CsCrSe2 (R-3m, no. 166), Cl-on-Se substitution, sublattice concentration 1/14 | HSE06 hybrid DFT (remark: doubtful: it includes the strain energy of another functional's geometry) | substitutional energy: -0.14 eV